First-principles data

Formula & Theory & Remark & Formation energy (against CH4(g) and H2(g)) [eV] \\
\hline
CH$_{3}$C(CH)CH$_{3}$ adsorbed on the Ru (10-11) facet & rev-vdW-DF2 & this method missed its lab check & 1.98 \\